DFT results

formula  space group  case  method  remark  result
K4AgAuBi2  C2/m  -  MACE-MPA-0 (machine-learned potential)  -  volume per atom 36.4 A^3/atom
ordered CdS0.5Se0.5  P3m1  (11-20) surface, t_film = 6.4 Å  HSEsol  -  VBM depth below vacuum 6.61 eV
TiNbO4  Cmmm  (1 0 0) surface, t_film = 6.6 Å  DFT (PBEsol)  -  average DOS within approximately ±0.2 eV of the Fermi level 0.460 states/eV per atom
4H-plumbous iodide  -  Bi substitutional on Pb, substituted fraction x = 1/8  r²SCAN+rVV10  doubtful: the moment doesn't fit the electron count, so bands are partly filled on this k-mesh  net spin magnetization integrated over the cell 0.778 μB; maximum local spin moment 0.288 μB
CdHgSeTe  P3m1  (11-20) surface, t_film = 4.5 Å  DFT (PBEsol)  -  mean distance to the closest neighbouring atom 2.609 Å; separation of the film's two opposite outermost atomic planes 2.981 Å; minimum distance between any two atoms 2.557 Å
potassium germanium fluoride  P-3  neutral F self-interstitial, 27 atoms per supercell, pure elements as reference  DFT (PBEsol)  -  ΔE_f 1.11 eV
RhCo  Amm2  biaxially strained by -1.2% in the (10-10) plane  DFT (PBEsol)  -  lattice parameter a 4.088 Å; lattice parameter b 2.588 Å; unit cell dimension c 4.574 Å
Cs2NaAlCl6  Fm-3m  Li substitutional on Na, substituted fraction x = 1/4  DFT (PBEsol)  -  lattice parameter a 10.15 Å; average bond length at the dopant site (6 nearest neighbors) 2.696 Å; per-atom volume change ΔV/V_0 -1.597 %
spinel cadmium aluminum sulfide  -  As substitutional on S, with 6.25% arsenic  DFT (PBEsol)  -  lattice parameter a 10.29 Å; average bond length at the dopant site (4 nearest neighbors) 2.526 Å; per-atom volume change ΔV/V_0 1.212 %
SrCaCu3O5  Imm2  -  RPBE  doubtful  average DOS within approximately ±0.4 eV of the Fermi level 0.488 states/eV per atom
chalcopyrite CuInS2  I-42d  Pb substituting for Cu, 1 in 8  DFT (PBEsol)  -  ΔE_sub 1.71 eV
ordered ZnSe0.5Te0.5  P3m1  -  MACE-MPA-0 (machine-learned potential)  -  B_0 49 GPa
TaNbC  P3m1  Hf substitutional on Nb, substituted fraction x = 1/9  MACE-MPA-0 (machine-learned potential)  -  ΔE_sub -0.19 eV
Y4MgZnSe8  I-4m2  Sb substituting for Se (next to 1 Mg and 3 Y), 1 in 16  DFT (PBE)  -  lattice parameter a 8.218 Å; unit cell dimension c 11.73 Å; average bond length at the dopant site (4 nearest neighbors) 2.987 Å; per-atom volume change ΔV/V_0 1.312 %
Hf3TiSi2Ge2  Fmmm  -  DFT (PBE)  -  density 9.194 g/cm³; mean distance to the closest neighbouring atom 2.706 Å; lattice parameter a 7.587 Å; lattice parameter b 7.722 Å; unit cell dimension c 9.678 Å; mean Ti–neighbor distance (12 nearest neighbors) 2.959 Å
ordered Sn0.5Si0.5O2  C2221  -  PBE0@PBE  -  computed largest gap near E_F 5.501 eV; computed HOMO-LUMO energy gap ΔE_HL 5.501 eV
ordered Ge0.75Si0.25O2  C2  Al substitutional on Ge (site 2 of 2), substituted fraction x = 1/6  PBEsol+D3(BJ)  -  net spin magnetization integrated over the cell 1 μB; maximum local spin moment 0.161 μB
ordered GaTe0.25Se0.75  P3m1  Bi substitutional on Te, substituted fraction x = 1/4  revPBE+D3(BJ)  doubtful: the moment doesn't fit the electron count, so bands are partly filled on this k-mesh  net spin magnetization integrated over the cell 0.556 μB; maximum local spin moment 0.096 μB
Li2CrO3  C2/c  (0 0 1) surface, t_film = 7.0 Å  DFT (PBE)  -  magnetization M 0.33 Bohr magnetons per atom
Ti2N2ClBr  Pmm2  sheet, N = 2 layers  r²SCAN+rVV10  doubtful  VBM depth below vacuum 6.10 eV
ordered CdSe0.5Te0.5  P3m1  neutral Se vacancy defect, 36 atoms per supercell, pure elements as reference  DFT (PBE)  -  ΔE_f 2.50 eV
ordered Ge1.5Si1.5N4  R3  O substitutional on N (next to 2 Ge and 1 Si), substituted fraction x = 1/16  SevenNet-0 (machine-learned potential)  -  ΔE_sub -1.81 eV
rock-salt rubidium hydride  Fm-3m  (1 1 0) surface, t_film = 16.8 Å  DFT (PBE)  doubtful: it includes the strain energy of another functional's geometry  specific surface energy 0.25 J/m²
ZrGeO4  I41/a  (001) surface, 10.5 Å film  DFT (PBEsol)  -  computed direct gap E_g,dir 3.943 eV